Computed values

compound  space group  system  theory  remark  result
Fe3CoNi2 (110) surface  Pmmm  6.2 Å thick film  PBE  -  net magnetic moment 1.86 μB per atom
MgZnO2  Cm  lithium-for-magnesium substitution, 25% Li-doped, under -2% (10-10) epitaxial strain  revPBE+D3(BJ)  doubtful: the moment doesn't fit the electron count, so bands are partly filled on this k-mesh  net spin moment of the cell 0.554 μB; largest spin moment on one atom 0.121 μB